Computed values

- F on O's site in amorphous InGaZnO4, at an O site originally bonded to Ga at 1.91 Å, In at 2.14 Å, In at 2.26 Å, In at 2.33 Å: HSE06 (relaxed in HSE06) (remark: a learned potential made the glass; not checked against measurements; one site in one model) V_O filling energy per ½F2 (charge 0 vacant, +1 occupied, ε_F at the CBM, negative if energy is released) -4.98 eV, V_O filling energy per ½F2 (charge +2 vacant, +1 occupied, ε_F at the CBM, negative if energy is released) -4.85 eV
- alpha-quartz SiO2, P_{Si} center, charge 0, spin 1/2, about C2 symmetry, nucleus: Si with 4 O at 1.61 to 1.62 Å, 3.02 Å from the atom with the most spin, mean of 2 alike: PBEsol on HSE06 geometries (remark: this charge is never the stable one; the isotropic part lacks core polarization) A_iso(²⁹Si) 0.60 MHz, ²⁹Si dipolar hyperfine coupling T (A∥ = a_iso + 2T) -1.11 MHz
- vacuum-separated HfO2 (011) slab containing 8 cation planes and constructed from the antipolar orthorhombic structure (space group Pbca), orientation given for a 10.0 × 5.2 × 5.0 Å bulk cell, each surface carrying 3 adsorbed H2O per 72 Å²: r²SCAN+rVV10 (remark: not checked against measurements) effective coordination number (ECoN) of cation layer 1, counted from the surface (average of the two surfaces) 5.8, effective coordination number (ECoN) of cation layer 2, counted from the surface (average of the two surfaces) 6.9, effective coordination number (ECoN) of cation layer 3, counted from the surface (average of the two surfaces) 6.9, effective coordination number (ECoN) of cation layer 4, counted from the surface (average of the two surfaces) 6.9
- TiSi2 (space group No. 70), unsupported 0.62-nm-thick nanosheet with (010) faces, made, a < b < c, 9 atomic layers thick, both surfaces Si-terminated and cut 0.72 Å above the next Ti layer, ordered Cl adlayer of 4.9 atoms/nm² on the top surface, transport along [100] at 300 K: RPBE on rescaled r²SCAN geometries (remark: not checked against measurements) ballistic Landauer conductance per width 2.49 G₀/nm, ballistic conductance per unit area 0.310 ×10¹⁵ S/m², (G_bal/A)/(G_bal/A)_bulk 0.468, electrical conductivity normalized to the bulk value for the same constant relaxation time 0.246, ballistic conductance relative to the clean film along the same crystal direction 0.627
- Ru(0001) with adsorbed Cl2 and no other surface species or termination layer, coverage 0.99 per nm², reacted: split into 2 × Cl (on Ru), 1 Cl-Cl bond opened: rev-vdW-DF2 shortest Cl_ads–Ru_surf bond distance 2.47 angstrom
- wurtzite AlN alloyed with Y at 16.7% of cation sites, with Y filling contiguous (0001) planes in turn, σ = 0, Al40Y8N48 supercell: r²SCAN+rVV10 √(C_33^D/ρ) 9.44 km s⁻¹
- Si(100)-(2×1), with one I on each dimer atom, etch step (*Si)2(*SiI)SiI + I2(g) → (*Si)2SiI2 + *SiI2 (I2 breaking the Si-Si dimer bond), 1.18 nm² cell: rev-vdW-DF2//r²SCAN+rVV10 (remark: r2SCAN+rVV10 missed its lab check on barriers; a lower path may exist; includes the strain of a crowded layer) E(TS) − E(adsorbed state) 2.79 eV, energy of the TS referenced to the separated reactants 2.43 eV
- the gas-phase dissociation Mg(NH2)(OiPr) → Mg(NH2) + OiPr: CCSD(T)//ωB97X-D3(BJ) (remark: not checked against measurements) BDE(0 K) 4.31 eV